First-principles data

Q: What does ωB97X-D3(BJ) give for gaseous LaCl2Br⁻ (doublet, anion of: bromodichlorolanthanum)?
A: The distance from central La to ligand Cl is 2.668 Å, the interatomic distance d(La-Br) is 2.818 Å, the minimum Br-La-Cl angle is 117 deg, the largest Br–La–Cl bond angle is 118 deg and the ∠Cl–La–Cl is 116 deg.

Task: estimate the ωB97X-D3(BJ) result for gaseous LaCl2(NMe2)⁺ (doublet, cation of: dichloro(dimethylamido)lanthanum).
Answer: distance from central La to ligand Cl 2.529 Å, interatomic distance d(La-N) 2.526 Å, ∠Cl–La–Cl 113 deg, minimum Cl-La-N angle 93 deg and largest Cl–La–N bond angle 96 deg

Task: estimate the PBE0-D3(BJ) result for gaseous LaCl2(OiPr).
Answer: d(La-Cl), centre to ligand 2.614 Å, d(La-O), centre to ligand 2.072 Å, intrinsic atomic orbital charge on the central La 1.21 e and Bader partial charge on the La centre 2.12 e

Task: estimate the PBE0-D3(BJ) result for gaseous LaCl2(OSiMe3).
Answer: d(La-Cl), centre to ligand 2.608 Å, d(La-O), centre to ligand 2.088 Å, intrinsic atomic orbital charge on the central La 1.24 e and Bader partial charge on the La centre 2.13 e

Q: What does PBE0-D3(BJ) give for gaseous LaCl2Br?
A: The d(La-Cl), centre to ligand is 2.569 Å, the d(La-Br), centre to ligand is 2.735 Å, the intrinsic atomic orbital charge on the central La is 1.17 e and the Bader partial charge on the La centre is 2.08 e.

Task: estimate the ωB97X-D3(BJ) result for gaseous LaCl2(SH)⁻ (doublet, anion of: dichloro(sulfanyl)lanthanum).
Answer: distance from central La to ligand Cl 2.671 Å, interatomic distance d(La-S) 2.755 Å, ∠Cl–La–Cl 119 deg, minimum Cl-La-S angle 110 deg and largest Cl–La–S bond angle 116 deg

Task: estimate the PBE0-D3(BJ) result for gaseous LaCl3(CO).
Answer: d(La-Cl), centre to ligand 2.585 Å, d(La-C), centre to ligand 2.813 Å, intrinsic atomic orbital charge on the central La 1.07 e and Bader partial charge on the La centre 2.08 e

Task: estimate the ωB97X-D3(BJ) result for gaseous LaCl2I⁻ (doublet, anion of: dichloroiodolanthanum).
Answer: distance from central La to ligand Cl 2.675 Å, interatomic distance d(La-I) 3.008 Å, ∠Cl–La–Cl 119 deg, minimum Cl-La-I angle 120 deg and largest Cl–La–I bond angle 121 deg